| Compound | Space group | System | Theory | Calculated Eg (direct) [eV] |
|---|---|---|---|---|
| In2Ga2Se5Te | Cm | - | BEEF-vdW | 0.258 |
| (100) Fr₂AsOF₅ surface | I4mm | 6.4 Å thick | HISS | 6.087 |
| KHS | R3m | (11-20) surface, 4.9 Å film | HISS | 4.650 |
| indium fluoride In₂F₃ | C2/m | (010) surface, 8.6 Å thick | EV93 | 1.827 |